{"compound": "C14H17BF2N4", "space_group": "P-1", "method": "r²SCAN+rVV10", "me* (DOS) [m_0]": 5.2, "effective conduction band density of states (300 K) [cm^-3]": 3e+20, "energy of the next conduction band above the lowest one [eV]": 0.02, "hole mass [m_0]": 3.1, "density of states effective mass of holes [m_0]": 8.2, "effective valence band density of states (300 K) [cm^-3]": 5.9e+20}
{"compound": "SrBe2MnF8", "space_group": "C2/m", "method": "r²SCAN+U", "me* (DOS) [m_0]": 0.38, "effective conduction band density of states (300 K) [cm^-3]": 5.9e+18, "ΔE to next CB (same spin) [eV]": 2.13, "energy offset to the CBM of the other spin channel [eV]": 0.23, "hole mass [m_0]": 37, "density of states effective mass of holes [m_0]": 17}
{"compound": "Tl2UBr4F2", "space_group": "C2/m", "method": "r²SCAN+U", "me* (DOS) [m_0]": 13, "effective conduction band density of states (300 K) [cm^-3]": 1.2e+21, "ΔE to next CB (same spin) [eV]": 0.00, "energy offset to the CBM of the other spin channel [eV]": 0.57, "hole mass [m_0]": 7.9, "density of states effective mass of holes [m_0]": 3.8}
{"compound": "Cs3WF7", "space_group": "P4/mbm", "method": "r²SCAN+U", "me* (DOS) [m_0]": 23, "effective conduction band density of states (300 K) [cm^-3]": 2.7e+21, "ΔE to next CB (same spin) [eV]": 0.00, "energy offset to the CBM of the other spin channel [eV]": 0.95, "hole mass [m_0]": 42, "density of states effective mass of holes [m_0]": 17}